Simulation summary

[HSE06] O interstitial defect in the vicinity of the orthorhombic HfO2(100)/a-SiO2 interface, d = 4.8 Å from interface 1 into a-SiO2, bonding: 2 Si (q = 0), 2 Si (q = -2) (remark: one site in one model; shallow levels aren't counted; the defect moves or rebonds away from this site; its depth differs with its charge): most stable charge state for EF at the valence band maximum of orthorhombic HfO2 = 0.00 e, equilibrium defect charge state for EF at the orthorhombic HfO2 CBM = -2 e